C-type yttrium(III) oxide, zirconium-fluorine pair (Zr_Y–F_O), charge -1, spin 1/2, on the Y site with 6 O at a mean 2.28 Å, about C1 symmetry, nucleus: Y with 6 O at 2.24 to 2.38 Å, 3.71 Å from the atom with the most spin
functional: r2SCAN on HSE06 geometries
spin-up minus spin-down electron count in the atom's Voronoi cell: 0.130 electrons

gaseous Rh(CH3C(O)O)(C2H4)2
functional: ωB97X-D3(BJ)
μ: 0.66 D